The (001) surface of Rb3K11(Se3)(PO4)4 in P1 was studied in r²SCAN (remark: may be polar), where its surface energy equals 0.38 J/m2.
Within r²SCAN, Ag3 Al2 La3 in Pmm2 is found to have a magnetic moment of 0.00 μB/atom.
Within r²SCANh, Al2 Ca1 O12 Ta4 Y1 in Pmmm is found to have a formation energy per atom of -3.05 eV atom⁻¹.
A (102) slab of Co1 Ru1 Si1 V1 in P4/nmm was studied in r²SCAN, where its surface energy equals 2.50 J/m2.
Within r²SCAN, Mn3 Si1 Th2 in R$\bar{3}$m (remark: the magnetic order is undecided) is found to have a magnetic moment of 0.00 μB/atom.
Within PBEsol, Ca1 Ni1 Pd2 in P4/mmm is found to have a mass density of 8.27 g cm⁻³, an energy relative to the most stable decomposition products of 272 meV per atom and a DOS(E$_F$) of 0.99 per eV per atom.
Within r²SCAN, Cu3 Ga1 Mn4 in P4/mmm is found to have a mass density of 7.43 g cm⁻³, an energy relative to the most stable decomposition products of 64 meV per atom, a cohesive energy of the solid of 3.52 eV atom⁻¹ and a DOS(E$_F$) of 0.47 per eV per atom.
Within r²SCAN+U, H1 Mn1 Ni1 O6 Te1 in P2$_1$ is found to have a theoretical bandgap of 1.29 eV.